First-principles data

1. RuAl (Pm$\bar{3}$m), step running parallel to [011] on Al-terminated (100) terraces, unreconstructed, one layer high, from the vicinal (3 -1 1) surface with terraces 6.3 Å wide, lowest-energy edge termination in PBEsol at midway chemical potentials, whose least coordinated atom is Al with 6 neighbours, stoichiometric: r2SCAN+rVV10 on rescaled PBEsol geometries (remark: this method missed its lab check) formation energy per step-edge period 1511 meV, ledge energy per unit length 358.4 meV/Å
2. MoSi$_2$, ledge along [1$\bar{1}$1] on the (110)-oriented surface, C11b structure, unreconstructed, one layer high, from the vicinal (2 1 -1) surface with terraces 5.9 Å wide, third lowest-energy edge termination in PBEsol at midway chemical potentials, whose least coordinated atom is Mo with 5 neighbours, with 1 fewer Si atom per period than the crystal and its terraces would have: r2SCAN+rVV10 on rescaled PBEsol geometries (remark: this method missed its lab check) formation energy per step period at the center of the chemical potential range bounded by the pure elements 1604 meV, step energy per unit length at chemical potentials midway between the pure-element limits 355.3 meV/Å, step formation energy per period in the Mo-rich limit (μ_Mo of pure Mo) 1237 meV, step formation energy per period in the Si-rich limit (μ_Si of pure Si) 1971 meV
3. NiSi2, A step (close-packed, with a square microfacet) on the (111) surface, fluorite structure, unreconstructed, terrace ending in a whole Si-Ni-Si layer, one layer high, from the vicinal (113) surface with terraces 5.5 Å wide, second lowest-energy edge termination in PBEsol at midway chemical potentials, whose least coordinated atom is Si with 5 neighbours, with 1 more Si atom per period than the crystal and its terraces would have: DFT-PBEsol (remark: the same calculation in r2SCAN+rVV10 missed its lab check) formation energy per step period at the center of the chemical potential range bounded by the pure elements 1010 meV, step energy per unit length at chemical potentials midway between the pure-element limits 265.0 meV/Å, step formation energy per period in the Ni-rich limit (μ_Ni of pure Ni) 1349 meV, step formation energy per period in the Si-rich limit (μ_Si of pure Si) 672 meV
4. Rh (Fm$\bar{3}$m), ledge along [010] on the (100)-oriented surface, unreconstructed, one layer high, from the vicinal (401) surface with terraces 7.5 Å wide: RPBE on rescaled PBEsol geometries (remark: the same calculation in r2SCAN+rVV10 missed its lab check) formation energy per step-edge period 347 meV, ledge energy per unit length 90.1 meV/Å
5. NiAl (Pm-3m), step along [1-10] on the (110) surface, unreconstructed, one layer high, from the vicinal (4 4 -1) surface with terraces 11.4 Å wide, lowest-energy edge termination in PBEsol at midway chemical potentials, whose least coordinated atom is Al with 7 neighbours, with 0.5 more Al atoms per period than the crystal and its terraces would have: r2SCAN+rVV10 on rescaled PBEsol geometries (remark: this method missed its lab check) formation energy per step period at the center of the chemical potential range bounded by the pure elements 486 meV, step energy per unit length at chemical potentials midway between the pure-element limits 120.4 meV/Å, step formation energy per period in the Ni-rich limit (μ_Ni of pure Ni) 831 meV, step formation energy per period in the Al-rich limit (μ_Al of pure Al) 142 meV
6. Al (Fm-3m), A step (close-packed, with a square microfacet) on the (111) surface, unreconstructed, one layer high, from the vicinal (335) surface with terraces 9.0 Å wide: r2SCAN+rVV10 on rescaled PBEsol geometries (remark: this method missed its lab check; not converged with the slab's thickness or the k-mesh) formation energy per step-edge period 282 meV, ledge energy per unit length 100.1 meV/Å
7. Mo (Im$\bar{3}$m), ledge along [010] on the (100)-oriented surface, unreconstructed, one layer high, from the vicinal (301) surface with terraces 4.7 Å wide: DFT-PBEsol (remark: the same calculation in r2SCAN+rVV10 missed its lab check; not converged with the slab's thickness or the k-mesh) formation energy per step-edge period 77 meV, ledge energy per unit length 24.5 meV/Å
8. Ta (Im-3m), step along [1-11] on the (110) surface, unreconstructed, one layer high, from the vicinal (5 4 -1) surface with terraces 12.1 Å wide: RPBE on rescaled PBEsol geometries (remark: the same calculation in r2SCAN+rVV10 missed its lab check) formation energy per step-edge period 452 meV, ledge energy per unit length 156.2 meV/Å